{"compound": "bare TiN(100) slab", "system": "Mo(CO)6 adsorbed on a full inhibitor layer of thiophene (bound by thiophene → C4H3S* + ½ H2; 3.9 per nm²), less one molecule per cell,, 1.78 nm² cell", "method": "r²SCAN+rVV10", "remark": "not checked against measurements", "energy change on adsorption of the intact molecule (negative if bound) [eV]": -1.11}
{"compound": "OH-terminated amorphous HfO2 (6.7 OH nm⁻²)", "system": "tetrakis(dimethylamido)hafnium adsorbed on a full inhibitor layer of p-toluidine (bound by toluidine + OH* → C7H8N* + H2O; 4.2 per nm²), less one molecule per cell,, 1.19 nm² cell", "method": "HSE06-D3(BJ)//r²SCAN+rVV10", "remark": "not checked against measurements; one patch of a glass that a learned potential made", "energy change on adsorption of the intact molecule (negative if bound) [eV]": -0.92}
{"compound": "clean W(110) surface", "system": "pentakis(dimethylamido)tantalum adsorbed on a full inhibitor layer of butanethiol (bound by BuSH → C4H9S* + ½ H2; 6.1 per nm²), 1.48 nm² cell", "method": "rev-vdW-DF2//r²SCAN+rVV10", "remark": "not checked against measurements", "energy change on adsorption of the intact molecule (negative if bound) [eV]": -0.48}
{"compound": "OH-terminated amorphous SiO2 (4.1 OH nm⁻²)", "system": "MoO2Cl2 adsorbed on a full inhibitor layer of phenylphosphonic acid (bound by PhPO3H2 + OH* → PC6H6O3* + H2O; 3.4 per nm²), 1.45 nm² cell", "method": "ωB97M-V//r²SCAN+rVV10", "remark": "not checked against measurements; one patch of a glass that a learned potential made; the slab has a lower form", "energy change on adsorption of the intact molecule (negative if bound) [eV]": -1.26}